Relaxed structures from a DFT study of Ga on P's site at the B core of the 30° Shockley partial in BP (F-43m)

They can include metastable forms and reference structures, such as a clean host or a free molecule. Learned potentials proposed many of the starting structures, and made any amorphous part.

The defect in the perfect supercell (B288GaP287, charge +2), relaxed in r2SCAN:
576
Lattice="16.6672 -15.714 0 16.6672 15.714 0 0 0 12.8304" pbc="T T T"
B 18.518 -13.095 -0.001
P 18.516 -11.132 0.001
B 14.815 -10.476 -0.001
B 20.368 -10.478 0.003
P 14.815 -8.511 0
P 20.366 -8.514 0.004
B 16.666 -7.857 0.002
B 22.216 -7.859 0.008
P 11.112 -5.893 -0.001
P 16.665 -5.893 0.002
P 22.203 -5.895 0.017
B 12.963 -5.239 0
B 18.516 -5.238 0.003
B 24.039 -5.244 0.023
P 12.964 -3.274 0.001
P 18.518 -3.275 0.004
P 24.07 -3.277 0.007
B 9.26 -2.622 0
B 14.815 -2.62 0.001
B 20.369 -2.619 0.003
B 25.92 -2.615 0.004
P 9.259 -0.656 0.001
P 14.816 -0.655 0.001
P 20.371 -0.655 0.002
P 25.925 -0.651 0
B 5.556 -0.002 -0.001
B 11.111 -0.005 0.001
B 16.668 0 0.001
B 22.222 -0.001 0
P 5.553 1.962 0.001
P 11.111 1.962 0.003
P 16.668 1.964 0
P 22.223 1.964 0
B 7.405 2.615 0.003
B 12.963 2.611 0.002
B 18.52 2.619 -0.001
P 7.403 4.58 0.004
P 12.966 4.579 0.007
B 9.255 5.232 0.007
P 9.254 7.198 0.008
B 11.102 7.854 0.007
P 11.094 9.823 0.019
B 15.741 -13.094 1.602
P 15.74 -11.13 1.603
P 21.294 -11.133 1.606
B 12.037 -10.476 1.602
B 17.592 -10.476 1.604
P 12.038 -8.511 1.603
P 17.59 -8.512 1.606
P 23.144 -8.515 1.609
B 8.335 -7.859 1.601
B 13.889 -7.857 1.604
B 19.441 -7.858 1.608
P 8.335 -5.894 1.601
P 13.889 -5.892 1.605
P 19.436 -5.894 1.612
P 24.995 -5.896 1.614
B 10.186 -5.24 1.603
B 15.74 -5.238 1.606
B 21.282 -5.239 1.615
B 26.847 -5.242 1.621
P 4.63 -3.275 1.6
P 10.186 -3.275 1.603
P 15.741 -3.274 1.606
P 21.293 -3.275 1.611
P 26.854 -3.276 1.604
B 6.483 -2.621 1.602
B 12.037 -2.621 1.604
B 17.592 -2.619 1.606
B 23.144 -2.618 1.608
B 28.704 -2.619 1.598
P 0.926 -0.654 1.6
P 6.481 -0.656 1.603
P 12.038 -0.656 1.605
P 17.593 -0.655 1.605
P 23.148 -0.654 1.607
P 28.705 -0.654 1.6
B 2.778 0 1.601
B 8.333 -0.003 1.604
B 13.889 -0.003 1.605
B 19.444 0 1.605
B 24.998 0.002 1.603
B 30.557 0.001 1.599
P 2.777 1.964 1.603
P 8.332 1.961 1.605
P 13.891 1.962 1.606
P 19.445 1.964 1.604
P 25.001 1.967 1.603
P 30.557 1.966 1.601
B 4.629 2.617 1.604
B 10.184 2.615 1.607
B 15.742 2.618 1.603
B 21.297 2.619 1.603
B 26.853 2.618 1.601
P 10.184 4.579 1.608
P 15.743 4.583 1.603
P 21.298 4.583 1.602
P 26.853 4.584 1.601
B 6.479 5.235 1.608
B 12.036 5.234 1.606
B 17.594 5.238 1.601
B 23.149 5.237 1.601
P 12.036 7.199 1.606
P 17.594 7.201 1.599
P 23.15 7.202 1.601
B 8.328 7.853 1.612
B 13.887 7.857 1.597
B 19.446 7.857 1.599
P 13.887 9.821 1.592
P 19.445 9.82 1.598
B 15.74 10.477 1.593
B 21.298 10.476 1.599
P 15.742 12.441 1.597
B 17.594 13.096 1.598
P 16.667 -13.748 3.205
B 18.519 -13.094 3.207
P 12.963 -11.129 3.206
P 18.517 -11.131 3.208
B 14.815 -10.475 3.207
B 20.369 -10.477 3.209
P 9.26 -8.512 3.205
P 14.814 -8.511 3.208
P 20.368 -8.513 3.211
B 11.112 -7.858 3.206
B 16.666 -7.857 3.209
B 22.22 -7.859 3.213
P 11.112 -5.893 3.207
P 16.664 -5.893 3.212
P 22.218 -5.895 3.216
B 7.41 -5.239 3.204
B 12.963 -5.239 3.208
B 18.514 -5.237 3.213
B 24.069 -5.239 3.214
P 7.409 -3.275 3.205
P 12.963 -3.274 3.209
P 18.517 -3.274 3.212
P 24.076 -3.276 3.213
P 29.634 -3.272 3.2
B 3.706 -2.619 3.204
B 9.26 -2.621 3.207
B 14.815 -2.62 3.209
B 20.368 -2.618 3.211
B 25.925 -2.616 3.203
P 3.705 -0.655 3.205
P 9.26 -0.657 3.208
P 14.816 -0.655 3.209
P 20.37 -0.654 3.21
P 25.928 -0.652 3.207
P 31.484 -0.653 3.202
B 0.001 0.002 3.203
B 5.556 -0.001 3.206
B 11.111 -0.002 3.209
B 16.667 0 3.209
B 22.221 0.001 3.208
B 27.779 0.002 3.202
P 5.555 1.963 3.208
P 11.112 1.962 3.209
P 16.668 1.964 3.208
P 22.223 1.965 3.208
P 27.779 1.966 3.204
B 7.407 2.617 3.209
B 12.963 2.617 3.209
B 18.52 2.619 3.207
B 24.074 2.62 3.205
B 29.631 2.62 3.204
P 7.406 4.581 3.21
P 12.965 4.582 3.209
P 18.521 4.583 3.205
P 24.076 4.584 3.206
B 9.258 5.235 3.211
B 14.815 5.238 3.205
B 20.372 5.237 3.205
B 25.927 5.237 3.205
P 9.259 7.199 3.212
P 14.816 7.203 3.203
P 20.373 7.201 3.203
B 11.11 7.855 3.209
B 16.668 7.858 3.201
B 22.224 7.856 3.204
P 11.116 9.818 3.207
P 16.67 9.822 3.197
P 22.226 9.82 3.203
B 12.965 10.477 3.197
B 18.522 10.477 3.2
P 18.521 12.441 3.201
B 14.818 13.097 3.2
B 15.742 -13.093 4.809
P 15.741 -11.129 4.81
P 21.296 -11.132 4.812
B 12.038 -10.476 4.809
B 17.593 -10.475 4.812
P 12.037 -8.511 4.81
P 17.592 -8.511 4.813
P 23.148 -8.514 4.815
B 8.335 -7.858 4.809
B 13.889 -7.857 4.812
B 19.444 -7.857 4.815
P 8.335 -5.893 4.809
P 13.888 -5.892 4.813
P 19.442 -5.894 4.817
P 25.006 -5.896 4.82
B 10.186 -5.239 4.81
B 15.739 -5.238 4.814
B 21.295 -5.237 4.816
B 26.854 -5.235 4.788
P 4.632 -3.274 4.807
P 10.186 -3.274 4.811
P 15.741 -3.273 4.814
P 21.296 -3.275 4.816
P 26.859 -3.272 4.809
B 6.484 -2.62 4.809
B 12.037 -2.621 4.812
B 17.592 -2.618 4.814
B 23.147 -2.618 4.812
B 28.709 -2.614 4.802
P 0.928 -0.653 4.807
P 6.482 -0.656 4.81
P 12.038 -0.655 4.812
P 17.593 -0.654 4.813
P 23.149 -0.653 4.813
P 28.707 -0.65 4.806
B 2.78 0.001 4.808
B 8.334 -0.002 4.811
B 13.889 -0.002 4.813
B 19.444 0.001 4.813
B 24.999 0.004 4.806
B 30.559 0.004 4.806
P 2.778 1.965 4.81
P 8.333 1.963 4.812
P 13.891 1.964 4.811
P 19.445 1.964 4.811
P 25.001 1.968 4.81
P 30.558 1.968 4.808
B 4.63 2.619 4.811
B 10.185 2.617 4.812
B 15.742 2.619 4.811
B 21.297 2.619 4.811
B 26.853 2.62 4.808
P 10.186 4.582 4.813
P 15.744 4.584 4.809
P 21.298 4.583 4.809
P 26.853 4.585 4.809
B 6.48 5.236 4.814
B 12.037 5.236 4.811
B 17.595 5.238 4.808
B 23.149 5.237 4.809
P 12.04 7.202 4.811
P 17.596 7.202 4.806
P 23.15 7.202 4.809
B 8.332 7.853 4.814
B 13.891 7.859 4.807
B 19.448 7.857 4.806
P 13.897 9.823 4.799
P 19.453 9.821 4.802
B 15.749 10.479 4.8
B 21.303 10.476 4.805
P 15.746 12.443 4.803
B 17.598 13.098 4.804
P 16.668 -13.747 6.412
B 18.52 -13.093 6.413
P 12.964 -11.128 6.413
P 18.518 -11.13 6.415
B 14.816 -10.475 6.414
B 20.371 -10.476 6.416
P 9.26 -8.511 6.413
P 14.815 -8.51 6.415
P 20.369 -8.512 6.418
B 11.112 -7.858 6.414
B 16.667 -7.856 6.417
B 22.223 -7.859 6.419
P 11.111 -5.892 6.415
P 16.666 -5.892 6.418
P 22.222 -5.896 6.425
B 7.41 -5.239 6.413
B 12.962 -5.239 6.416
B 18.518 -5.238 6.419
B 24.073 -5.236 6.413
P 7.408 -3.274 6.413
P 12.963 -3.273 6.416
P 18.518 -3.274 6.418
P 24.079 -3.274 6.422
P 29.638 -3.268 6.405
B 3.709 -2.618 6.41
B 9.261 -2.621 6.415
B 14.815 -2.62 6.417
B 20.37 -2.619 6.419
B 25.924 -2.605 6.399
P 3.705 -0.654 6.412
P 9.26 -0.655 6.415
P 14.816 -0.654 6.416
P 20.371 -0.654 6.417
P 25.929 -0.645 6.413
P 31.486 -0.65 6.409
B 0.004 0.003 6.41
B 5.558 0 6.413
B 11.112 -0.003 6.416
B 16.667 0 6.416
B 22.222 0 6.416
B 27.781 0.004 6.409
P 5.555 1.964 6.415
P 11.112 1.965 6.416
P 16.668 1.965 6.415
P 22.223 1.965 6.415
P 27.78 1.969 6.412
B 7.407 2.617 6.415
B 12.964 2.614 6.416
B 18.52 2.619 6.414
B 24.075 2.619 6.414
B 29.632 2.621 6.412
P 7.406 4.582 6.417
P 12.967 4.583 6.411
P 18.521 4.583 6.413
P 24.075 4.584 6.413
B 9.258 5.236 6.415
B 14.818 5.238 6.413
B 20.372 5.238 6.412
B 25.927 5.237 6.413
P 9.261 7.201 6.418
P 14.819 7.205 6.41
P 20.373 7.202 6.411
B 11.109 7.857 6.412
B 16.673 7.858 6.408
B 22.225 7.856 6.412
P 11.123 9.826 6.4
P 16.687 9.823 6.396
P 22.225 9.821 6.411
B 12.977 10.485 6.398
B 18.534 10.478 6.402
P 18.524 12.442 6.407
B 14.823 13.101 6.405
B 26.809 -5.186 7.873
B 15.743 -13.093 8.016
P 15.741 -11.128 8.018
P 21.295 -11.131 8.02
B 12.038 -10.477 8.017
B 17.594 -10.475 8.019
P 12.038 -8.511 8.018
P 17.593 -8.511 8.021
P 23.148 -8.513 8.024
B 8.334 -7.858 8.017
B 13.889 -7.857 8.019
B 19.445 -7.857 8.022
P 8.335 -5.893 8.017
P 13.889 -5.892 8.02
P 19.444 -5.893 8.023
P 25.016 -5.897 8.041
B 10.186 -5.24 8.018
B 15.74 -5.238 8.021
B 21.297 -5.238 8.025
P 4.631 -3.274 8.015
P 10.186 -3.273 8.018
P 15.741 -3.273 8.021
P 21.297 -3.274 8.023
P 26.862 -3.266 8.017
B 6.484 -2.62 8.017
B 12.037 -2.621 8.02
B 17.593 -2.619 8.021
B 23.148 -2.619 8.023
B 28.715 -2.613 8.005
P 0.928 -0.651 8.014
P 6.481 -0.655 8.018
P 12.038 -0.653 8.02
P 17.593 -0.655 8.02
P 23.149 -0.654 8.02
P 28.708 -0.648 8.013
B 2.782 0.002 8.015
B 8.334 -0.003 8.019
B 13.89 -0.002 8.02
B 19.445 0 8.02
B 25.001 -0.001 8.018
B 30.561 0.004 8.013
P 2.778 1.966 8.017
P 8.332 1.964 8.02
P 13.891 1.965 8.019
P 19.446 1.964 8.019
P 25.001 1.966 8.018
P 30.558 1.969 8.015
B 4.631 2.619 8.018
B 10.185 2.614 8.02
B 15.743 2.619 8.019
B 21.297 2.619 8.018
B 26.853 2.618 8.017
P 10.184 4.587 8.021
P 15.743 4.584 8.017
P 21.298 4.583 8.017
P 26.853 4.584 8.017
B 6.481 5.235 8.021
B 12.04 5.223 8.015
B 17.595 5.238 8.016
B 23.149 5.237 8.017
P 12.04 7.214 8.019
P 17.596 7.203 8.014
P 23.15 7.202 8.016
B 8.338 7.851 8.021
B 13.897 7.861 8.017
B 19.448 7.857 8.014
P 13.923 9.833 7.997
P 19.449 9.821 8.012
B 15.776 10.479 7.989
B 21.301 10.476 8.015
P 15.748 12.444 8.008
B 17.602 13.1 8.01
P 16.668 -13.745 9.62
B 18.521 -13.094 9.621
P 12.963 -11.129 9.621
P 18.518 -11.129 9.623
B 14.815 -10.476 9.622
B 20.371 -10.476 9.624
P 9.26 -8.511 9.621
P 14.815 -8.511 9.623
P 20.37 -8.512 9.626
B 11.112 -7.859 9.622
B 16.667 -7.857 9.624
B 22.224 -7.858 9.628
P 11.112 -5.892 9.622
P 16.666 -5.893 9.625
P 22.224 -5.894 9.63
B 7.41 -5.24 9.621
B 12.963 -5.239 9.623
B 18.517 -5.238 9.626
B 24.079 -5.237 9.637
P 7.408 -3.274 9.621
P 12.964 -3.273 9.623
P 18.518 -3.274 9.626
P 24.075 -3.275 9.628
P 29.642 -3.266 9.611
B 3.706 -2.619 9.619
B 9.261 -2.621 9.622
B 14.815 -2.62 9.624
B 20.37 -2.619 9.626
B 25.927 -2.628 9.624
P 3.702 -0.655 9.62
P 9.259 -0.654 9.623
P 14.816 -0.654 9.624
P 20.371 -0.655 9.624
P 25.928 -0.657 9.622
P 31.487 -0.643 9.616
B 0.006 0.005 9.618
B 5.556 -0.003 9.622
B 11.112 -0.003 9.624
B 16.668 0 9.624
B 22.222 0 9.623
B 27.78 -0.005 9.619
P 5.551 1.962 9.623
P 11.111 1.968 9.624
P 16.668 1.964 9.623
P 22.223 1.964 9.622
P 27.779 1.964 9.62
B 7.405 2.61 9.625
B 12.964 2.614 9.624
B 18.52 2.619 9.622
B 24.075 2.618 9.621
B 29.631 2.618 9.62
P 7.397 4.577 9.627
P 12.965 4.588 9.624
P 18.52 4.583 9.621
P 24.075 4.584 9.621
B 9.248 5.214 9.629
B 14.819 5.237 9.621
B 20.372 5.237 9.62
B 25.927 5.236 9.621
P 9.251 7.197 9.635
P 14.817 7.203 9.618
P 20.373 7.202 9.62
B 11.102 7.695 9.626
B 16.671 7.856 9.617
B 22.224 7.856 9.62
P 16.669 9.821 9.612
P 22.224 9.821 9.62
B 13.094 10.521 9.567
B 18.525 10.476 9.616
P 18.518 12.44 9.617
B 14.832 13.111 9.611
Ga 11.116 9.85 9.675
B 15.741 -13.095 11.225
P 15.74 -11.13 11.226
P 21.292 -11.133 11.229
B 12.037 -10.477 11.225
B 17.593 -10.476 11.227
P 12.038 -8.511 11.225
P 17.591 -8.512 11.228
P 23.143 -8.514 11.234
B 8.334 -7.859 11.225
B 13.889 -7.858 11.227
B 19.444 -7.858 11.229
B 24.994 -7.86 11.242
P 8.334 -5.893 11.225
P 13.889 -5.892 11.227
P 19.442 -5.893 11.23
B 10.186 -5.24 11.226
B 15.74 -5.239 11.228
B 21.293 -5.239 11.233
P 4.629 -3.275 11.223
P 10.186 -3.274 11.226
P 15.741 -3.274 11.228
P 21.295 -3.275 11.231
P 26.848 -3.284 11.233
B 6.483 -2.621 11.225
B 12.038 -2.621 11.227
B 17.593 -2.619 11.229
B 23.146 -2.62 11.23
B 28.703 -2.633 11.219
P 0.925 -0.653 11.223
P 6.48 -0.656 11.226
P 12.038 -0.654 11.228
P 17.593 -0.655 11.228
P 23.148 -0.656 11.228
P 28.705 -0.659 11.222
B 2.779 0 11.224
B 8.333 -0.005 11.227
B 13.89 -0.003 11.227
B 19.445 0 11.227
B 25 -0.002 11.225
B 30.557 -0.002 11.222
P 2.776 1.964 11.226
P 8.33 1.962 11.229
P 13.891 1.965 11.228
P 19.446 1.964 11.227
P 25.001 1.965 11.225
P 30.556 1.965 11.224
B 4.629 2.617 11.227
B 10.184 2.61 11.23
B 15.743 2.618 11.226
B 21.297 2.618 11.225
B 26.853 2.616 11.224
P 10.181 4.582 11.233
P 15.743 4.583 11.225
P 21.298 4.583 11.225
P 26.853 4.584 11.224
B 6.477 5.234 11.232
B 12.038 5.215 11.235
B 17.595 5.237 11.224
B 23.149 5.237 11.224
P 12.033 7.201 11.235
P 17.594 7.202 11.222
P 23.15 7.202 11.224
B 13.888 7.856 11.216
B 19.447 7.856 11.222
P 13.874 9.822 11.211
P 19.446 9.82 11.222
B 15.747 10.479 11.215
B 21.299 10.475 11.223
P 15.738 12.442 11.22
B 17.596 13.096 11.221
P 24.977 -5.889 11.266
B 26.773 -5.231 11.331
P 16.666 -13.749 12.829
P 12.963 -11.13 12.829
P 9.26 -8.512 12.828
B 11.112 -7.859 12.829
B 7.409 -5.24 12.828
P 7.407 -3.275 12.829
P 29.63 -3.275 12.824
B 3.705 -2.619 12.827
P 3.703 -0.655 12.828
P 31.483 -0.654 12.826
B 0 0 12.827
B 27.778 -0.003 12.826
P 27.779 1.964 12.827
B 24.074 2.618 12.828
B 29.631 2.618 12.827
P 18.52 4.582 12.828
P 24.076 4.583 12.828
B 14.816 5.236 12.828
B 20.372 5.237 12.828
B 25.927 5.236 12.828
P 14.814 7.202 12.826
P 20.372 7.201 12.827
B 16.667 7.857 12.824
B 22.224 7.856 12.827
P 16.665 9.819 12.824
P 22.224 9.82 12.827
B 12.95 10.476 12.816
B 18.521 10.477 12.822
P 18.518 12.44 12.826
B 14.814 13.095 12.824
